Computed values

[PBEsol on HSE06 geometries] monoclinic HfO2, nitrogen incorporated on the oxygen sublattice (N_O), charge 0, spin 1/2, on the O site with 3 Hf at a mean 2.08 Å, about C1 symmetry, nucleus: Hf with 6 O at 2.04 to 2.23 Å and 1 N at 2.10 Å, 2.1 Å from the atom with the most spin (remark: this charge is never the stable one; the isotropic part lacks core polarization): ¹⁷⁷Hf Fermi contact hyperfine interaction = -20.7 MHz, axial part (A∥ − A_iso)/2 of the ¹⁷⁷Hf hyperfine tensor = 0.67 MHz